Calculated properties

CoPdPt in I4mm was studied in PBE, where its D_calc equals 14.16 g/cm³, its mean nearest-neighbor separation equals 2.627 angstrom, its lattice parameter a equals 2.724 angstrom, its c equals 11.39 angstrom and its average distance from the Pt site to its 12 nearest neighbors equals 2.734 angstrom.
Sr2AlTaO6 in P4/mmm (under biaxial strain of +1.5% in the (110) plane, other dimensions fixed) was studied in PBEsol (remark: doubtful), where its effective mass of electrons equals 0.41 m₀.